Compound  System  Functional  Remark  Total energy difference with respect to the Pca2_1 ferroelectric film [meV per formula unit]
Ti-doped polar orthorhombic ZrO₂ (Pca2₁) with Ti on 6.25% of cation sites  coherent with the (001) plane of the polar phase at -1% biaxial strain, in its own most stable orientation, one SQS supercell (Zr₃₀Ti₂O₆₄)  r2SCAN+rVV10  not checked against measurements  0.0
Ge-doped monoclinic ZrO₂ (P21/c) with 6.25% of cation sites substituted  coherent with the (001) plane of the polar phase at +1% biaxial strain, in its own most stable orientation, one SQS supercell (Zr₃₀Ge₂O₆₄)  DFT-PBEsol  not checked against measurements  -46.9
monoclinic (P21/c) ZrO2 with Ca on 3.12% of the cation sites and compensating vacancies on 1.56% of the O sites  clamped to the polar phase's (001) plane at +2% biaxial strain, in its own lowest orientation, one quasi-random Zr31CaO63 cell  r2SCAN+rVV10  not checked against measurements  -59.0
vacancy-compensated Sc-doped Pca2₁ Hf₀.₅Zr₀.₅O₂, Sc on 6.25% of cation sites and vacancies on 1.56% of O sites  coherent with the (001) plane of the polar phase at -1% biaxial strain, in its own most stable orientation, one SQS supercell (Hf₁₅Zr₁₅Sc₂O₆₃)  DFT-r2SCAN  not checked against measurements  0.0
ZrO₂ in the tetragonal P42/nmc phase with 6.25% yttrium and 6.25% niobium substitution on the cation sublattice  coherent with the (001) plane of the polar phase at 0% biaxial strain, in its own most stable orientation, one SQS supercell (Zr₂₈Y₂Nb₂O₆₄)  r2SCAN+rVV10  this method missed its lab check  16.2
Ce-doped polar orthorhombic HfO₂ (Pca2₁) with Ce on 6.25% of cation sites  coherent with the (111) plane of the polar phase at -2% biaxial strain, in its own most stable orientation, one SQS supercell (Hf₃₀Ce₂O₆₄)  r2SCAN+rVV10  not checked against measurements  -0.3
Pca2₁ HfO₂  lattice-matched to the polar phase's (001) plane under -1% biaxial strain, in its own preferred orientation by energy  RPA@r2SCAN on r2SCAN+rVV10 geometries  not checked against measurements  0.0
vacancy-compensated Mg-doped Pca2₁ HfO₂, Mg on 3.12% of cation sites and vacancies on 1.56% of O sites  coherent with the (001) plane of the polar phase at -2% biaxial strain, in its own most stable orientation, one SQS supercell (Hf₃₁MgO₆₃)  DFT-r2SCAN  not checked against measurements  -24.4
antipolar orthorhombic (Pbca) Hf0.5Zr0.5O2  clamped to the polar phase's (001) plane at -3% biaxial strain, in its own lowest orientation, one quasi-random Hf16Zr16O64 cell  r2SCAN+rVV10  not checked against measurements  -94.9
Gd-doped monoclinic ZrO₂ (P21/c) with Gd on 6.25% of cation sites and charge-compensating vacancies on 1.56% of O sites  coherent with the (111) plane of the polar phase at +1% biaxial strain, in its own most stable orientation, one SQS supercell (Zr₃₀Gd₂O₆₃)  HSE06 on r2SCAN+rVV10 geometries  not checked against measurements  36.4
antipolar orthorhombic (Pbca) HfO₂ doped with 3.12 cat.% Sr, charge-compensated by oxygen vacancies on 1.56% of the O sites  coherent with the (001) plane of the polar phase at -2% biaxial strain, in its own most stable orientation, one SQS supercell (Hf₃₁SrO₆₃)  DFT-PBEsol  not checked against measurements  -46.0
monoclinic (P21/c) ZrO2 with Sr on 3.12% of the cation sites and compensating vacancies on 1.56% of the O sites  clamped to the polar phase's (111) plane at +1% biaxial strain, in its own lowest orientation, one quasi-random Zr31SrO63 cell  DFT-PBEsol  not checked against measurements  20.1
Y-doped monoclinic ZrO₂ (P21/c) with Y on 6.25% of cation sites and charge-compensating vacancies on 1.56% of O sites  coherent with the (001) plane of the polar phase at -2% biaxial strain, in its own most stable orientation, one SQS supercell (Zr₃₀Y₂O₆₃)  DFT (LDA)  not checked against measurements  -11.0
La-doped monoclinic Hf₀.₅Zr₀.₅O₂ (P21/c) with La on 6.25% of cation sites and charge-compensating vacancies on 1.56% of O sites  coherent with the (111) plane of the polar phase at -3% biaxial strain, in its own most stable orientation, one SQS supercell (Hf₁₅Zr₁₅La₂O₆₃)  r2SCAN+rVV10  not checked against measurements  29.1
vacancy-compensated Sc-doped Pca2₁ ZrO₂, Sc on 6.25% of cation sites and vacancies on 1.56% of O sites  coherent with the (001) plane of the polar phase at -2% biaxial strain, in its own most stable orientation, one SQS supercell (Zr₃₀Sc₂O₆₃)  HSE06 on r2SCAN+rVV10 geometries  not checked against measurements  -22.3
non-polar orthorhombic (Pbcn) HfO2 with Si on 6.25% of the cation sites  clamped to the polar phase's (111) plane at +1% biaxial strain, in its own lowest orientation, one quasi-random Hf30Si2O64 cell  r2SCAN+rVV10  not checked against measurements  22.8